{"compound": "rocksalt BiSe", "method": "r2SCAN+rVV10", "magnetic moment [μB/atom]": 0.00}
{"compound": "BaGa3Sn", "space_group": "I4mm", "method": "r2SCAN", "magnetic moment [μB/atom]": 0.00}
{"compound": "trigonal Lu2CBr2", "space_group": "P-3m1, No. 164", "method": "HSE06+D3", "magnetic moment [μB/atom]": 0.00}
{"compound": "CdSn3P8", "space_group": "R-3", "method": "PBEsol", "magnetic moment [μB/atom]": 0.00}
{"compound": "orthorhombic TlReO4", "space_group": "Pnma, No. 62", "method": "r2SCAN+rVV10", "magnetic moment [μB/atom]": 0.00}
{"compound": "Li3YBi2", "space_group": "P-3m1", "method": "r2SCAN", "magnetic moment [μB/atom]": 0.00}
{"compound": "tetragonal NaMn2AuP2", "space_group": "I4mm, No. 107", "method": "HSE06", "magnetic moment [μB/atom]": 0.00}
{"compound": "SbAsTe2I2", "space_group": "P3m1", "method": "r2SCAN+rVV10", "magnetic moment [μB/atom]": 0.00}
{"compound": "RbCdIn6", "space_group": "P4/mmm", "method": "r2SCAN+rVV10", "magnetic moment [μB/atom]": 0.00}
{"compound": "cubic TaTc2Be", "space_group": "Fm-3m, No. 225", "method": "r2SCAN", "magnetic moment [μB/atom]": 0.00}
{"compound": "monoclinic KBi(IO3)4", "space_group": "Cc, No. 9", "method": "r2SCAN+rVV10", "magnetic moment [μB/atom]": 0.00}
{"compound": "Rh3PbBi2", "space_group": "P6/mmm", "method": "r2SCAN", "magnetic moment [μB/atom]": 0.00}
{"compound": "tetragonal Hg2GeSe4", "space_group": "I-4, No. 82", "method": "r2SCAN+rVV10", "magnetic moment [μB/atom]": 0.00}
{"compound": "Lu(BF4)F2", "space_group": "Pnma", "method": "r2SCAN", "magnetic moment [μB/atom]": 0.00}
{"compound": "monoclinic Li2Br3(ClO4)", "space_group": "P2, No. 3", "method": "r2SCAN+rVV10", "magnetic moment [μB/atom]": 0.00}
{"compound": "monoclinic KYSiS4", "space_group": "P21, No. 4", "method": "r2SCAN+rVV10", "magnetic moment [μB/atom]": 0.00}
{"compound": "cubic Lu4NiGa12", "space_group": "Im-3m, No. 229", "method": "r2SCAN", "magnetic moment [μB/atom]": 0.00}
{"compound": "trigonal SrAcPt2Sb2", "space_group": "P-3m1, No. 164", "method": "r2SCAN", "magnetic moment [μB/atom]": 0.00}
{"compound": "monoclinic SnICl", "space_group": "P21/c, No. 14", "method": "rev-vdW-DF2", "magnetic moment [μB/atom]": 0.00}
{"compound": "trigonal PbHg2F6", "space_group": "P-3m1, No. 164", "method": "r2SCAN", "magnetic moment [μB/atom]": 0.00}
{"compound": "orthorhombic ScNbB4", "space_group": "Cmcm, No. 63", "method": "r2SCAN", "magnetic moment [μB/atom]": 0.00}
{"compound": "tetragonal Sc2Ga5Sn", "space_group": "P4/mmm, No. 123", "method": "r2SCAN", "magnetic moment [μB/atom]": 0.00}
{"compound": "orthorhombic Ta3ReTc2", "space_group": "Cmmm, No. 65", "method": "r2SCAN", "magnetic moment [μB/atom]": 0.00}
{"compound": "cubic BaBePb3", "space_group": "Pm-3m, No. 221", "method": "r2SCAN", "magnetic moment [μB/atom]": 0.00}
{"compound": "tetragonal PbCeV2O8", "space_group": "I-4m2, No. 119", "method": "r2SCAN", "magnetic moment [μB/atom]": 0.00}
{"compound": "orthorhombic Mo11Rh", "space_group": "Immm, No. 71", "method": "r2SCAN", "remark": "the magnetic order is undecided", "magnetic moment [μB/atom]": 0.02}
{"compound": "monoclinic BaScInBr6", "space_group": "P21, No. 4", "method": "r2SCAN+rVV10", "magnetic moment [μB/atom]": 0.00}
{"compound": "cubic Ti2TcPt", "space_group": "Fm-3m, No. 225", "method": "r2SCAN", "magnetic moment [μB/atom]": 0.00}
{"compound": "hexagonal YHSe", "space_group": "P63/mmc, No. 194", "method": "r2SCAN", "magnetic moment [μB/atom]": 0.00}
{"compound": "NbVS6", "space_group": "P-1", "method": "r2SCAN+rVV10", "magnetic moment [μB/atom]": 0.00}
{"compound": "triclinic NbSe2S2", "space_group": "P-1, No. 2", "method": "r2SCAN+rVV10", "magnetic moment [μB/atom]": 0.00}
{"compound": "A15 Nb3Bi", "method": "r2SCAN", "magnetic moment [μB/atom]": 0.00}